Crystal	Symmetry	Theory	Remark	Total magnetic moment per atom [Bohr magnetons per atom]
Dy₃PbB	#221	PBEsol	4f moments left out	0.00
BaLaNb₂O₃N₃	#7	HSE06	-	0.00
BePt₄S₅	#115	r²SCAN	-	0.00
calcium metaborate	#4	r²SCAN	-	0.00